| crystal | symmetry | case | functional | remark | result |
|---|---|---|---|---|---|
| barium aluminum niobium oxide Ba2AlNbO6 | Fm-3m | -1% biaxial strain in the (111) plane | HSE06+BSE | - | binding energy of the lowest direct exciton 0.753 eV; refractive index at 589 nm with excitons 2.252 |
| calcium cobalt oxide Ca3CoO | Pm-3m | spins up-up-down | HISS | doubtful | energy relative to the parallel start 24.42 meV per Co atom |